Simulation summary

## NbO8ScSe2 (space group P2_1/c, monoclinic)
strained cells' stresses (r2SCAN) results
longitudinal elastic stiffness given to AMSET: 74 GPa